Simulation summary

MgZn7Se8 (space group F-43m), Bi substitutional on Se, site 16e of an ordered alloy, 4 Zn neighbours, ⟨d⟩ = 2.47 Å by DFT-HSE06 → minimum Bi–Zn interatomic distance in charge state -1 2.58 Å, distance of the Bi atom from the lattice site, charge -1 0.01 Å